Calculated properties

DFT (r2SCAN) predicts that a neutral interstitial H atom (H_i) in Hf2ZrInC (P4/mmm) (supercell of 30 atoms) has a maximum host-atom displacement Δr_max of 0.331 Å.

DFT (r2SCAN) gives a neutral Li interstitial in Zn4S2SeTe (I-4) (32-atom cell) a maximum host-atom displacement Δr_max of 0.167 Å.

hybrid DFT (HSE06) gives a neutral interstitial O atom (O_i) in Rb4AuBr3 (Cmmm) (supercell of 32 atoms) a maximum host-atom displacement Δr_max of 1.410 Å.

DFT (r2SCAN) gives a neutral Ga self-interstitial (Ga_i) in Co2GaGe2 (P-3m1) (supercell of 30 atoms) a maximum host-atom displacement Δr_max of 0.279 Å.